Calculated properties

With transition-state theory on rev-vdW-DF2//r2SCAN+rVV10, we obtain for the reaction Ge2H6(g) + Cl* → GeH3* + GeH3Cl(g) (exchange with a surface group; the two bonds swap partners) at a surface Si atom that is rebonded to a step on Cl-terminated Si(001)-(2×1) with rebonded SB steps (4.73 nm² surface cell) (remark: not checked against measurements) a log10 of the rate of crossing the barrier in s⁻¹ (from the gas at 1 Torr, per free site, 400 °C) of -12.0, a log10 of the rate of crossing the barrier in s⁻¹ (from the gas at 1 Torr, per free site, 600 °C) of -8.9, a log10 of the rate of crossing the barrier in s⁻¹ (from the gas at 1 Torr, per free site, 800 °C) of -6.8, a log10 of the rate of crossing the barrier in s⁻¹ (from the gas at 1 Torr, per free site, 1000 °C) of -5.4, a log10 of the rate constant of crossing the barrier in s⁻¹ (from the adsorbed state, 400 °C) of -3.0 and a log10 of the rate constant of crossing the barrier in s⁻¹ (from the adsorbed state, 600 °C) of 0.4.